amorphous In-Ga-Zn-O (In:Ga:Zn = 3:1:1), O atom (bonded to 1 In, 1 Ga and 1 Zn at 1.83 to 2.08 Å), defect-free quenched configuration #8 / LAK on r2SCAN geometries (remark: such values missed their lab check; a learned potential made the glass) / ¹⁷O NMR quadrupolar coupling parameter C_Q 4.45 MHz
the reactant complex of the gas-phase oxidative addition Ru(CH2CHCHCH2)(CO)2 + CH3CH2I → Ru(CH2CHCHCH2)(C2H5)I(CO)2, singlet / ωB97X-D3(BJ) / C–I distance (bond broken in the reaction) 2.13 Å / bond order (Mayer) of the C–I bond broken on going from reactants to products 1.00 / ruthenium–carbon distance for the bond that the reaction forms 3.79 Å / Mayer bond order of the new Ru–C bond made by the reaction 0.00 / ruthenium–iodine distance for the bond that the reaction forms 2.68 Å / Mayer bond order of the new Ru–I bond made by the reaction 0.57
amorphous Ga2O3, O atom (neighbours Ga at 1.83 Å (which has 4 O), Ga at 1.87 Å (4 O), Ga at 1.91 Å (5 O); 3.2 Å from the defect) at an O vacancy (charge +2; the missing O was bonded to 3 Ga; nearest metals Ga at 1.8 Å, Ga at 2.1 Å, Ga at 2.4 Å, Ga at 2.8 Å and Ga at 3.3 Å) / r2SCAN ΔSCF (remark: not checked against measurements; a learned potential made the glass; the structure isn't a minimum in HSE06; includes a lasting rearrangement of the glass; without the cell's charged background, about 0.2 eV higher per unit of positive charge) / O 1s XPS binding energy shift vs. the mean over O atoms in the defect-free film 0.62 eV
W(110), with half a layer of O in threefold hollows (2×1), band of the antisymmetric C-H stretch of CH3 bonded to N (3 modes per cell) at the reacting site after the step SiMe3(NMe2) → SiMe3* + NMe2*, 1.1 nm² cell / r2SCAN+rVV10 (remark: such values missed their lab check in r2SCAN+rVV10; the product may have lower forms) / harmonic wavenumber of the lowest mode in the band 3058 1/cm / harmonic wavenumber of the highest mode in the band 3077 1/cm
regular Ge-Ge bond with 2 added H atoms near the nitrided GeO2/Ge(001) interface, Ge side of interface 2, d = 1.1 Å / HSE (remark: one site in one model; the passivant doesn't stay bonded at the defect; its depth differs with its charge; not checked against measurements) / binding energy of 2 H relative to free atoms (positive = bound), in charge state +2 before and after 5.47 eV / Eb(2 H), free-atom reference, positive if bound, EF at EV(Ge) 4.31 eV
a single V adatom on Ti(0001) / r2SCAN+rVV10 (remark: this method missed its lab check on barriers) / Ea for hopping along the fast-diffusion direction 0.031 eV
molybdenum phosphide (P-6m2), Ca dissolved, element-rich limits at μi = μi(pure element) or where a vacancy formation energy reaches zero, other compounds neglected / optB86b-vdW on r2SCAN geometries (remark: the same calculation in r2SCAN missed its lab check; this route is in doubt) / equilibrium Ea for Mo-vacancy-assisted diffusion from the ground-state site, Mo-rich 5.92 eV / equilibrium Ea for Mo-vacancy-assisted diffusion from the ground-state site, P-rich 4.55 eV
product complex of the gas-phase ligand exchange AlH(CH3)2 + Al(N(CH3)2)3 → Al(N(CH3)2)(CH3)2 + AlH(N(CH3)2)2, multiplicity: singlet / r2SCAN-D4//ωB97X-D3(BJ) (remark: not checked against measurements) / H − H(separated reactants) at 298 K -244.2 kJ mol⁻¹
hydroxylated bixbyite In2O3(111) with 3.4 bridging OH/nm², reaction O-SnI3* + H2O → O-SnI2(OH)* + HI (co-reactant's ligand exchange; following O-H* + SnI4 → O-SnI3* + HI; the grafted Sn is bonded to one O and one OH of the surface), 1.78 nm² simulation cell / rev-vdW-DF2//r2SCAN+rVV10 (remark: r2SCAN+rVV10 missed its lab check on barriers; a higher saddle may lie on the way; a lower path may exist; the barrier may be largely the molecule's release from another site) / surface reaction barrier from the adsorbed reactant, E_act 1.49 eV / ETS relative to separated reactants 0.56 eV / backward barrier from the adsorbed products 0.21 eV / ΔE‡_overall, largest rise from any state to a subsequent one, desorption step included 1.68 eV
MgO (Fm-3m), Sc on Mg's site next to a vacancy of O, in its lowest form at each charge / HSE (remark: the pair may not be bound; not checked against measurements) / (+2/+1) CTL above the VBM 3.17 eV / pressure coefficient of ε(+2/+1) − EV -14 meV/GPa / pressure coefficient of EC − ε(+2/+1) 78 meV/GPa
zinc-blende SiGe (F-43m), P on Ge's site next to a vacancy of Si, an ordered alloy, net spin 2 μB at charge -1 and 1 μB at charge -2 / DD-r2SCAN (remark: the spin is unsure; such values missed their lab check) / lattice relaxation energy in charge state -1, starting from the relaxed structure of charge state -2 0.16 eV / Huang-Rhys parameter for charge state -1, from the relaxed geometry of charge state -2 11 / effective phonon energy at charge -1, -1/-2 configuration coordinate 14 meV / lattice relaxation energy in charge state -2, starting from the relaxed structure of charge state -1 0.15 eV / Huang-Rhys parameter for charge state -2, from the relaxed geometry of charge state -1 11 / effective phonon energy at charge -2, -1/-2 configuration coordinate 14 meV
tetragonal (P42/nmc) ZrO2 with Eu on 6.25% of the cation sites and compensating vacancies on 1.56% of the O sites, stress-free, one quasi-random Zr30Eu2O63 cell / r2SCAN+rVV10 / average Z*_Born(Eu) 4.09 e / average Z*_Born(Zr) 5.43 e / average Z*_Born(O) -2.71 e
α-cristobalite SiO2(101) surface with 4.9 single silanol groups per nm², C atom (in a molecule with no bond to the surface; bonded to 2 H, N and C; one of 2 alike) of intact adsorbed ethylenediamine, at a coverage of 0.61/nm² / PBEsol ΔSCF on r2SCAN+rVV10 geometries (remark: not checked against measurements) / core-level C 1s binding-energy shift (relative to C bonded to 2 H, N and C in gaseous ethylenediamine) 0.51 eV
wurtzite GaN (P63mc), Ir on Ga's site, charge -1, spin 3/2, about C3v symmetry, nucleus: Ir with 4 N at 2.11 to 2.14 Å, part of the defect and with the most spin / HSE / ∫(ρ↑ − ρ↓) dV over the atom's Voronoi cell 2.014 electrons / PAW-sphere s spin population of the atom 0.100 electrons / integrated p spin density inside the atomic PAW sphere 0.044 electrons / d-orbital spin population in the atom's PAW sphere 1.694 electrons / f component of the site's PAW-sphere spin magnetisation 0.001 electrons
gaseous c-C3F6O, name: hexafluoropropylene oxide / G0W0@ωB97X-D3(BJ)//ωB97X-D3(BJ) / binding energy of occupied level 1, counted from the highest, with levels of like energy grouped 13.1 eV / binding energy of occupied level 2, counted from the highest, with levels of like energy grouped 13.9 eV / binding energy of occupied level 3, counted from the highest, with levels of like energy grouped 15.1 eV / binding energy of occupied level 4, counted from the highest, with levels of like energy grouped 16.3 eV / binding energy of occupied level 5, counted from the highest, with levels of like energy grouped 16.8 eV / binding energy of occupied level 6, counted from the highest, with levels of like energy grouped 17.3 eV
decomposition of chemisorbed or physisorbed SiH3CH2CHCH2 to surface-bound SiH2CH2CHCH2 and H on Co/Si-terminated CoSi2(110) / RPBE//rev-vdW-DF2 (remark: it probably has a faster way to split; the saddle is mainly another motion than the bond's breaking) / forward barrier Ea,fwd, referenced to the adsorbed reactant 0.71 eV / Ea,app (from the gas-phase reactant) 0.18 eV
amorphous In-Ga-Zn-O (In:Ga:Zn = 1:4:1), Ga atom (bonded to 5 O; to 4 O without the defect; 3.76 Å from the defect) at an O vacancy holding two H (charge 0; as two H on metals; the missing O was bonded to 2 Ga and 1 Zn; nearest metals Ga at 1.8 Å, Ga at 2.4 Å, Zn at 2.6 Å, Ga at 3.0 Å and Ga at 3.6 Å) / r²SCAN (remark: not checked against measurements; a learned potential made the glass; includes a lasting rearrangement of the glass; with the core hole its sign may differ) / initial-state Ga 1s binding energy relative to the average for gallium in the defect-free film -0.17 eV / Ga 1s binding energy shift without final-state effects, relative to the same atom in the absence of the defect -0.44 eV
CO on clean Ru(10-10), non-dissociative adsorption, θ = 1.09 nm⁻² / rev-vdW-DF2 (remark: the same calculation in r2SCAN+rVV10 missed its lab check) / ΔE_ads (negative means binding) -2.14 eV
gaseous Mo(CO)(PMe3), name: carbonyl(trimethylphosphine)molybdenum / G0W0@ωB97X-D3(BJ)//ωB97X-D3(BJ) (remark: not checked against measurements) / binding energy of occupied level 7, counted from the highest, with levels of like energy grouped 9.9 eV / binding energy of occupied level 8, counted from the highest, with levels of like energy grouped 10.2 eV / binding energy of occupied level 9, counted from the highest, with levels of like energy grouped 11.9 eV / binding energy of occupied level 10, counted from the highest, with levels of like energy grouped 12.5 eV / binding energy of occupied level 11, counted from the highest, with levels of like energy grouped 13.8 eV / binding energy of occupied level 12, counted from the highest, with levels of like energy grouped 14.2 eV
O diffusion along the Σ7(321)[-111] STGB in fcc Au / RPBE (remark: the same calculation in r2SCAN missed its lab check) / relative stability of substitutional O (energy above the lowest-energy O state there) 0.10 eV / relative energy of interstitial O, referenced to the most stable O state there 0.00 eV
rhombohedral bismuth(III) selenide, bromine substitutional on selenium (BrSe), 6c Wyckoff site, 3 Bi neighbors at an average of 2.85 Å, chemical potentials referenced to the elemental phases (Δμi = 0) / r2SCAN+rVV10 with HSE06 band edges (remark: not checked against measurements) / ΔHf (EF = E_VBM + Eg/2) -0.51 eV / defect charge state q (EF at midgap) 1 e
wurtzite ZnO, clean (10-10) surface, ordered monolayer of the carboxylic acid C9H18O2 (R-COOH → RCOO* + H*, R = octyl, H* on a surface anion), molecular coverage 4.47 nm⁻², 3 per periodic cell / BEEF-vdW on rev-vdW-DF2 geometries (remark: not checked against measurements) / monolayer formation energy per molecule from the uncoated substrate and the vapor (negative values favorable) -2.32 eV
amorphous-phase Ti30Si45C25, structure obtained by quenching the liquid / GGA-PBEsol (remark: some light atoms bonded to each other; not fully relaxed; a learned potential made the glass) / electronic density of states at the Fermi energy 0.44 states/(eV atom)
polar orthorhombic (Pca21) ZrO2 with Se on 3.12% of the anion sites, stress-free, Zr32O62Se2 cell / DFT-LDA (remark: not checked against measurements) / Hill average of the bulk modulus, KH 207 GPa / Hill shear modulus, GH 84 GPa